[ωB97M-V/SMD//B3LYP-D4] first reaction intermediate formed when the HF2⁻ ion cleaves the Si-Ge bond of Si(GeH3)(SiH3)(OH)-GeH3 (a model cluster for SiGe) in aqueous solution, 3 further explicit waters, etchant at 1 mol/L, associative path; at this point: adduct: Wiberg bond index of the Si–Ge bond to the leaving group = 0.71, intrinsic atomic orbital partial charge on the central silicon atom = 0.86 e, leaving Ge atom charge (IAO) = -0.02 e, WBI of the newly formed Si–F bond = 0.37
[ωB97M-V/SMD//B3LYP-D4] third first-order saddle point in the H2SO5-driven aqueous oxidation of the Si-Ge bond of the SiGe cluster model SiH(OH)2-GeH3, 3 further explicit waters, etchant at 1 mol/L, its parts already together, multistep oxidation; at this point: Ge-O forms, Si-Ge breaks, O-O breaks and H transfer: Wiberg bond index of the Si–Ge bond to the leaving group = 0.69, intrinsic atomic orbital partial charge on the central silicon atom = 1.33 e, leaving Ge atom charge (IAO) = 0.25 e
[ωB97M-V/SMD//B3LYP-D4] TS2 structure for aqueous-phase Si–Ge scission of SiH2(GeH3)-GeH3 (a molecular model of SiGe) by the OH⁻ anion, no further explicit waters, etchant at 1 mol/L, associative path; at this point: Si-Ge breaks: Wiberg bond index of the Si–Ge bond to the leaving group = 0.39, intrinsic atomic orbital partial charge on the central silicon atom = 0.78 e, leaving Ge atom charge (IAO) = -0.21 e
[ωB97M-V/SMD//B3LYP-D4] transition state in the aqueous cleavage of the Si-Ge bond of SiH3-GeH3 (a cluster model of SiGe) by HF with H3O⁺, 3 further explicit waters, etchant at 1 mol/L, its parts already together, direct path with no adduct; at this point: Si-F forms, Si-Ge breaks and 3 H transfers: Wiberg bond index of the Si–Ge bond to the leaving group = 0.51, intrinsic atomic orbital partial charge on the central silicon atom = 0.85 e, leaving Ge atom charge (IAO) = -0.18 e, Wiberg bond index (WBI) for the incipient Si–F bond = 0.42
[ωB97M-V/SMD//B3LYP-D4] first transition state in the aqueous oxidation of the Si-Ge bond of Si(OH)2-Ge on an edge of a ten-atom cage cut from silicon and capped with H, as on a (100) face, with Si elsewhere (a cluster model of SiGe) by HO2⁻, 3 further explicit waters, etchant at 1 mol/L, multistep oxidation; at this point: Si-O forms: Wiberg bond index of the Si–Ge bond to the leaving group = 0.85, intrinsic atomic orbital partial charge on the central silicon atom = 1.19 e, leaving Ge atom charge (IAO) = -0.17 e, Wiberg bond index (WBI) for the incipient Si–O bond = 0.13
[ωB97M-V/SMD//B3LYP-D4] TS2 structure for aqueous-phase Si–Ge scission of Si(GeH3)(OH)2-GeH3 (a molecular model of SiGe) by the OH⁻ anion, 6 further explicit waters, etchant at 1 mol/L, associative path; at this point: Si-Ge breaks: Wiberg bond index of the Si–Ge bond to the leaving group = 0.45, intrinsic atomic orbital partial charge on the central silicon atom = 1.41 e, leaving Ge atom charge (IAO) = -0.21 e
[ωB97M-V/SMD//B3LYP-D4] first transition state in the aqueous oxidation of the Si-Ge bond of SiH3-GeH3 (a cluster model of SiGe) by H2O2 with HF, 3 further explicit waters, etchant at 1 mol/L, its parts already together, multistep oxidation; at this point: Si-O forms and 4 H transfers: Wiberg bond index of the Si–Ge bond to the leaving group = 0.79, intrinsic atomic orbital partial charge on the central silicon atom = 0.66 e, leaving Ge atom charge (IAO) = 0.03 e, Wiberg bond index (WBI) for the incipient Si–O bond = 0.34
[ωB97M-V/SMD//B3LYP-D4] first intermediate in the aqueous cleavage of the Si-Ge bond of Si(OH)-Ge at a corner of a ten-atom cage cut from silicon and capped with H, as on a (111) face, with Si elsewhere (a cluster model of SiGe) by HF2⁻, 3 further explicit waters, etchant at 1 mol/L, associative path; at this point: adduct: Wiberg bond index of the Si–Ge bond to the leaving group = 0.66, intrinsic atomic orbital partial charge on the central silicon atom = 0.87 e, leaving Ge atom charge (IAO) = -0.15 e, WBI of the newly formed Si–F bond = 0.38
[ωB97M-V/SMD//B3LYP-D4] first transition state in the aqueous oxidation of the Si-Ge bond of Si(OH)3-GeH3 (a cluster model of SiGe) by H2O2 with HCl, 3 further explicit waters, etchant at 1 mol/L, its parts already together, multistep oxidation; at this point: Si-O forms and 2 H transfers: Wiberg bond index of the Si–Ge bond to the leaving group = 0.87, intrinsic atomic orbital partial charge on the central silicon atom = 1.53 e, leaving Ge atom charge (IAO) = 0.14 e, Wiberg bond index (WBI) for the incipient Si–O bond = 0.42